When non-crystalline Hf0.68Ta0.32O2.16 is calculated with r2SCAN (remark: a learned potential made the glass), the zero-frequency dielectric constant is 18.857.

When non-crystalline AlSiOxNy (Al:Si = 62:38, O:N = 50:50) is calculated with r2SCAN+rVV10 (remark: a learned potential made the glass), the vibrational specific heat (harmonic, T = 100 K) is 0.197 J/(g K), the vibrational specific heat (harmonic, T = 150 K) is 0.362 J/(g K), the vibrational specific heat (harmonic, T = 200 K) is 0.512 J/(g K), the vibrational specific heat (harmonic, T = 250 K) is 0.640 J/(g K), the vibrational specific heat (harmonic, T = 300 K) is 0.744 J/(g K) and the vibrational specific heat (harmonic, T = 400 K) is 0.894 J/(g K).

We ran r2SCAN+rVV10 on non-crystalline silicon-hydrogen (90 at.% Si and 10 at.% H, mass density 2.267 g cm⁻³) (remark: a learned potential made the glass) and found that its Young modulus is 106.804 GPa, its average nearest-neighbor bond length is 2.345 Å, its energy of formation ΔEf is 0.257 eV per atom and its P is 1.885 GPa.

When non-crystalline Si0.75Ti0.25O2 is calculated with r2SCAN+rVV10 (remark: a learned potential made the glass), the mass density is 2.436 g/cc, the Young modulus is 63.291 GPa, the average coordination number of the cations is 4.115, the average nearest-neighbor bond length is 1.676 Å and the energy of formation ΔEf is -3.027 eV per atom.

When non-crystalline Si0.88Ge0.07B0.05O1.975 is calculated with r2SCAN with HSE06's shift (remark: a learned potential made the glass), the calculated optical gap E_opt from Tauc extrapolation is 6.331 eV and the n at 633 nm is 1.487.

When non-crystalline Ge0.33S0.67 is calculated with r2SCAN+rVV10 (remark: a learned potential made the glass; this method failed its lab check; its conductivities tend to be low), the Allen-Feldman thermal conductivity at 600 K is 0.232 W m⁻¹ K⁻¹.

We ran r2SCAN on non-crystalline In0.18Ge0.1Se0.72 (remark: a learned potential made the glass) and found that its zero-frequency dielectric constant is 14.668.

We ran r2SCAN with HSE06's shift on non-crystalline Zn0.56Si0.24In0.12Ga0.08O1.34 (remark: a learned potential made the glass) and found that its n at 633 nm is 1.840.